First-principles data

According to HISS, intermetallic Ag₇Au (space group #12) (same cell size and shape as Ag₇Cu) has a computed band gap of 0.00 eV.
According to PET-OMAD-S (machine-learned potential), intermetallic SrAl₂ (space group #191) (remark: doubtful: it relaxed to a cell whose proportions differ from the given one's by over 8%) has a B0 of 33 GPa.
At the WC level, In₂HfBr₂I₄ (space group #12) (+3% equibiaxial strain in (100)) shows a computed band gap of 2.01 eV.
According to HSEsol, Pb2ZrTiO6 (space group Fm-3m) has a computed band gap of 3.47 eV.
According to PET-MAD-S 1.6 (machine-learned potential), intermetallic Sc₂Sn₃ (space group #71) has a Hill shear modulus of 24.52 GPa, a Young's modulus (Voigt–Reuss–Hill average) of 66.07 GPa, a Poisson's ratio (Voigt–Reuss–Hill average) of 0.347, a longitudinal acoustic velocity (polycrystalline average) of 4.150 km s⁻¹, a vt (polycrystal) of 2.007 km s⁻¹ and a ΘD (elastic) of 231.8 K.
At the r²SCAN level, Tl2Te5 (space group C2/m) shows a density of electronic states g(E) within roughly 0.2 eV on either side of the Fermi level of 0.052 states/eV per atom.
At the r²SCAN level, famatinite Cu3SbS4 (space group I-42m) (+0.8% uniaxial strain along [110]) shows a ⟨ε⊥⟩ of -0.261 %.
According to r2SCAN+D3(BJ), BaCuSeF (space group P4/nmm) has an electron effective mass of 0.42 m_0.